Calculated properties

[WC] SrSnS2 in Pmn21, (010) surface, 11.8 Å film: E_vac − E_CBM = 2.0 eV
[BEEF-vdW] monoclinic As2O3 in C2, isolated sheet, 1 ML: E_vac − E_CBM = 2.0 eV
[rVV10] (110) cubic H6PtRb2 surface in Fm-3m, 11.9 Å slab: E_vac − E_CBM = 1.8 eV
[r2SCAN+D3(BJ)] Sb2SSeTe in Cm, sheet, 1 layer (remark: doubtful): E_vac − E_CBM = 4.8 eV